Simulation summary

## AuSrAs in No. 194
r2SCAN results
Sr 4d contribution to N(E_F) in states per eV per Sr atom: 0.012
Au 5d contribution to N(E_F) in states per eV per Au atom: 0.016
As 4s contribution to N(E_F) in states per eV per As atom: 0.004
As 4p contribution to N(E_F) in states per eV per As atom: 0.049

## AlTi4Se4S4 in F-43m
r2SCAN results
cell volume per atom: 21.4 Å^3/atom